DFT results

Crystal	Space group	System	Method	Remark	log10 of the vacancy concentration per host atom required to trap 50% of the Ar at 100 °C	log10 of the vacancy concentration per host atom required to trap 50% of the Ar at 400 °C	log10 of the vacancy concentration per host atom required to trap 50% of the Ar at 800 °C
titanium disilicide	Fddd, No. 70	V_Si–Ar complex	PBEsol on rescaled r2SCAN geometries	not checked against measurements; the small cell strains the interstitial, raising its energy	-69.7	-38.7	-24.3